clean Co(0001), Si atom (in BrSi; bonded to Br, and to 4 Co of the surface) of reacted SiBr4 (split into BrSi (on Co) and 3 × Br (on Co)), adsorption density 1.19 nm⁻²; PBEsol ΔSCF on r2SCAN+rVV10 geometries (remark: not checked against measurements; other products may be lower); core-level Si 2p3/2 binding-energy shift (relative to Si bonded to 4 Br in gaseous SiBr4, after adding the adsorbate-free surface's work function) -4.61 eV
orthorhombic (Pca2_1) Hf0.5Zr0.5O2(001) ferroelectric capacitor with Mo(110) electrodes at zero bias, 8 cation planes thick, ordered alloy, bcc Mo strained to fit the film, single domain, polarization counted from cubic fluorite, with Sn in place of all the outermost cations at its top interface, polarized toward the top interface; LDA on r2SCAN+rVV10 geometries (remark: not checked against measurements; an interface reacted); out-of-plane electric field in the film (negative if it opposes the polarization) 1.1 MV/cm
CF2C(O)O(ads) → CFC(O)O(ads) + F(ads) on the Ir(100) surface; r2SCAN+rVV10//rev-vdW-DF2 (remark: not checked against measurements); reaction energy (each species adsorbed separately) -0.64 eV
Sn(C2H5)Cl3 + Zn(C2H5)2 → Sn(C2H5)2Cl2 + Zn(C2H5)Cl (gas-phase ligand exchange); transition-state theory with Eckart tunneling on ωB97M-V//ωB97X-D3(BJ) (remark: not checked against measurements); log10 of the reaction probability per collision (100 °C, high-pressure limit) -10.3; log10 of the reaction probability per collision (200 °C, high-pressure limit) -9.7; log10 of the reaction probability per collision (300 °C, high-pressure limit) -9.2; log10 of the reaction probability per collision (400 °C, high-pressure limit) -8.9
Si40O40N18C10H14 model of amorphous SiOCN with 11 at.% hydrogen, reaction Si-O + CH3OH → Si-OCH3 + H-O of one molecule with one Si-O bond, for one representative 1.62 Å Si–O bond, attacked Si coordinated by 2 O and 2 N, leaving O by 2 Si, Si–O–Si angle 130°; r2SCAN+rVV10 (remark: this method missed its lab check on reaction energies; the glass is a bond-switching model); free energy of reaction (each gas at 1 bar, 25 °C) 1.85 eV; free energy of reaction (each gas at 1 bar, 400 °C) 2.59 eV; free energy of reaction (each gas at 1 bar, 900 °C) 3.54 eV
4H-silicon carbide, Vac_Si-P_Si pair, Si h site and Si k site, spin polarization 3 μB at q=0, 2 μB at q=-1, metastable atomic arrangement at q=-1; DD-r2SCAN + one-dimensional multiphonon theory with HSE06 coupling (remark: the spin is unsure; other routes probably dominate; such values missed their lab check badly, and real capture can be far faster); direct multiphonon capture cross-section at 300 K (hole capture at charge -1) 2.1e-23 cm²
aluminum nitride, Zn_Al-Hf_Al pair, net charge 0 e; DFT-r2SCAN; Bader charge of Al (mean over 2 atoms 4.1 Å from the defect's centre) 2.41 e; Bader charge of N (one atom 4.4 Å from the defect's centre) -2.41 e; Bader charge of Al (mean over 2 atoms 4.4 Å from the defect's centre) 2.41 e; Bader charge of Al (one atom 6.3 Å from the defect's centre) 2.41 e
gaseous CH2FCHF2, name: 1,1,2-trifluoroethane; binary-encounter-Bethe (BEB) theory on G0W0 levels//ωB97X-D3(BJ) (remark: not checked against measurements); total electron-impact ionization cross section at 200 eV 7.06 Å²; total electron-impact ionization cross section at 500 eV 4.59 Å²; total electron-impact ionization cross section at 1000 eV 2.90 Å²